Crystal	Case	Theory	Remark	d(N–C) [angstrom]	d(N–Hf) [angstrom]	Height above the topmost non-hydrogen atom of the adsorbate-free surface [angstrom]
α-cristobalite SiO2 (101) with silanol number α_OH = 4.9 nm⁻² (single silanols)	N atom (in a molecule with no bond to the surface; bonded to 2 C and Hf; one of 4 alike) of intact adsorbed Hf(NEtMe)4, coverage 0.61 per nm²	r2SCAN+rVV10	at best metastable, as a reacted form is lower	1.45	2.03	5.1